A complex of a Be-for-Ga substitution and a N vacancy (Be<sub>Ga</sub>–V<sub>N</sub>) in alpha-GaN (charge +1, spin 1/2, about C3v symmetry, nucleus: Ga with 4 N at 1.93 to 1.98 Å, 3.08 Å from the atom with the most spin, mean of 6 alike) was studied in DD-PBE0 on HSE06 geometries (remark: this charge is never the stable one), where its nuclear quadrupole coupling constant (NQCC) of gallium-69 equals 10.0 MHz and its ∫(ρ↑ − ρ↓) dV over the atom's Voronoi cell equals 0.004 electrons.